Simulation summary

bilayer of boron phosphide on MoSSe (Se-Mo-S from the bottom) in AbA Ab stacking, sites lettered from the bottom, anions in capitals, strained to a common lattice; r2SCAN+rVV10 (remark: not checked against measurements); total energy relative to AbA Bc stacking 44.91 meV per unit cell; interlayer separation measured between the facing planes of atoms 3.680 Å; electrostatic potential difference (vacuum above minus vacuum below) -631.5 mV